DFT results

α-cristobalite SiO2(101) surface with 4.9 single silanol groups/nm², reaction Zr-O-H* + GaMe3 → Zr-O-GaMe2* + CH4 (next cycle's ligand exchange; following O-H* + ZrCl4 → O-ZrCl3* + HCl and then O-ZrCl3* + H2O → O-ZrCl2(OH)* + HCl and then O-ZrCl2(OH)* + H2O → O-ZrCl(OH)2* + HCl and then O-ZrCl(OH)2* + H2O → O-Zr(OH)3* + HCl; the grafted Zr is bonded to one O and one OH of the surface), slab area 1.63 nm² per cell | r²SCAN+rVV10 | highest occupied level of the slab (before the step, relative to vacuum): -7.67 eV | lowest unoccupied level of the slab (before the step, relative to vacuum): -1.26 eV | change in the cell's outward dipole (at the transition state, from the surface before the step): 0.01 e Å
clean (-111)-oriented monoclinic HfO2 surface, N atom (bonded to 2 C and Sn, and to Hf of the surface; one of 2 alike) of intact adsorbed Sn(NMe2)4, adsorbed at an areal density of 0.76/nm² | PBEsol ΔSCF on r²SCAN+rVV10 geometries (remark: not checked against measurements) | core-level N 1s binding-energy shift (relative to N bonded to 2 C and Sn in gaseous Sn(NMe2)4): -0.21 eV